First-principles data

Formula, System, Theory, Shortest N-Ir bond length between adsorbate and surface [Å]
MeNH2 adsorbed on bare Ir(111), "coverage 0.98 per nm², intact", vdW-DF2, 2.25